PBEsol + Landauer transport run on O segregated to the Σ3 (111)[1-10] symmetric tilt GB in body-centred cubic Mo, at interstitial sites, 2.91 atoms nm⁻² of solute (remark: the same calculation in r2SCAN missed its lab check on pure metals' clean boundaries) finished: specific resistance added to the clean boundary's = -0.011 fΩ m², specific resistance = 0.758 fΩ m², mean electron reflection probability = 48.7 %, Landauer conductance per area = 0.6423 ×10¹⁵ S/m²
r²SCAN + Landauer transport run on substitutional Mo on Al sites at the Σ3 (112)[1-10] STGB in CsCl-structured RuAl, with 1.15 solute atoms per square nanometre (remark: this method missed its lab check on pure metals' clean boundaries; may not be converged) finished: specific resistance added to the clean boundary's = 0.062 fΩ m², specific resistance = 0.717 fΩ m², mean electron reflection probability = 49.4 %, Landauer conductance per area = 0.6889 ×10¹⁵ S/m²
r²SCAN + Landauer transport run on O at the Σ11 (113)[1-10] symmetric tilt grain boundary in fcc Ir, substituting for Ir, 1.17 solute atoms per nm² (remark: this method missed its lab check on pure metals' clean boundaries; may not be converged) finished: specific resistance added to the clean boundary's = 0.075 fΩ m², specific resistance = 0.361 fΩ m², mean electron reflection probability = 42.4 %, Landauer conductance per area = 1.174 ×10¹⁵ S/m²
PBEsol + Landauer transport run on N-containing Σ7 (0001) CSL twist boundary in hcp Ru, at interstitial sites, 2.26 atoms nm⁻² of solute (remark: the same calculation in r2SCAN missed its lab check on pure metals' clean boundaries; the solute changed the boundary's structure; may not be converged) finished: specific resistance added to the clean boundary's = -0.034 fΩ m², specific resistance = 0.591 fΩ m², mean electron reflection probability = 49.8 %, Landauer conductance per area = 0.8418 ×10¹⁵ S/m²